Ti3Ac2O9 (I4/mcm) was studied in r²SCAN for the defects, against the other code's G0W0 band edges, where its n-type doping limit below G0W0's conduction-band bottom equals -0.21 eV.

MoCaBa2O6 (Fm-3m) was studied in r²SCAN for the defects, against the other code's G0W0 band edges, where its n-type doping limit below G0W0's conduction-band bottom equals -0.65 eV.